Calculated properties

Crystal; Symmetry; Case; Functional; Theoretical Eg [eV]
BiIn2SbTe6; Cm, No. 8; [100]–[010] shear strain: +6.75%; r²SCAN+D3(BJ); 0.00
YInOSe2; P4/nmm, No. 129; -; HISS+SOC; 2.04